At the r²SCAN on HSE06 geometries level, Zr on Hf's site next to a vacancy of O in HfO2 in Pca21 (charge -1, spin 1/2, on the O site with 4 Hf at a mean 2.18 Å, about C1 symmetry, nucleus: Hf with 6 O at 2.04 to 2.22 Å, 3.36 Å from the atom with the most spin) (remark: hardly checked against measurements for such a metal; the electron may be partly the host's own; the orbital term is left out, and may be large; the isotropic part lacks core polarization) shows an isotropic ¹⁷⁷Hf hyperfine coupling a of 68.6 MHz and an axial ¹⁷⁷Hf hyperfine coupling b (A∥ = a + 2b) of 5.28 MHz.